triclinic ordered Sn0.25Ge0.75 in P-1, P_Sn (next to 2 Ge and 2 Sn), 1 in 8
functional: HSE06
density of states within about 0.4 eV of the Fermi energy: 0.141 states/eV per atom

tetragonal SrTe3 in P-421m
functional: HSE06
theoretical largest energy gap near the Fermi level: 1.282 eV
theoretical gap between the highest occupied and lowest unoccupied levels: 1.282 eV

rhombohedral Ti7VC4 in R3m, Zr_Ti (site 2 of 3), 14.3% Zr
functional: r²SCAN
density of states within about 0.4 eV of the Fermi energy: 0.599 states/eV per atom

rhombohedral LaRhCuZn in R3m, (11-20) surface, 8.5 Å film
functional: HSE06
remark: doubtful: it includes the strain energy of another functional's geometry
surface energy per unit area: 1.12 J/m^2

orthorhombic ordered RhMo0.5W0.5O5 in Pmm2
functional: PBEsol+DMFT
theoretical bandgap: 0.00 eV

rhombohedral FeCo4Ga3 in R-3m, neutral V_Co (14-fold site), 32-atom cell
functional: r²SCAN
density of states within about 0.4 eV of the Fermi energy: 0.493 states/eV per atom
spin polarization near EF: -17.05 %
total magnetization of the cell: 26.02 μB
maximum atom-resolved spin moment: 3.049 μB

monoclinic ZrPd6Au2 in C2/m
functional: SevenNet-0 (machine-learned potential)
lowest ω_opt(Γ) (< 0 if imaginary): 55.50 cm⁻¹

Mg3Pd2In in P4/mmm, (110) surface, 6.6 Å film
functional: rev-vdW-DF2
electron work function: 4.01 eV

TiMo5Ir2 in P-4m2, neutral Mo vacancy (next to 2 Ti), 32-atom cell, from the pure elements
functional: PET-OMat-S (machine-learned potential)
defect formation energy: 1.91 eV

orthorhombic Fr4AuCl3 in Cmmm, neutral Au_i, 32-atom cell, from the pure elements
functional: r²SCAN+rVV10
remark: doubtful: it includes the strain energy of another functional's geometry
defect formation energy: 1.40 eV

tetragonal Co4Pt5Ni in P4/mmm
functional: MACE-MPA-0 (machine-learned potential)
heat of formation: -0.09 eV atom⁻¹

monoclinic Ba2AgIn2 in C2/m, (0 1 0) surface, 10.4 Å film
functional: HISS
theoretical bandgap: 0.00 eV

tetragonal BaY2Ag3 in P4/mmm, (1 1 0) surface, 10.5 Å film
functional: r²SCAN
surface energy per unit area: 0.80 J/m^2

Rb2K2Zn2SiGe in Amm2
functional: PBEsol
D_calc: 3.147 g/cm3
average nearest-neighbor distance: 2.966 Å
lattice parameter a: 6.144 Å
cell parameter along the b axis: 10.59 Å
c-axis length: 7.792 Å
mean separation ⟨d⟩ between germanium and its 2 closest neighbors: 2.405 Å

MnFe3PdNi in Pm
functional: HSE12s
density of states within about 0.4 eV of the Fermi energy: 0.258 states/eV per atom
spin polarization near EF: -20.21 %

monoclinic Sb6S4Se2Te3 in Cm, free-standing 2D crystal, 2 layers
functional: rVV10
remark: doubtful
reciprocal of the direction-averaged inverse hole effective mass: 0.508 m₀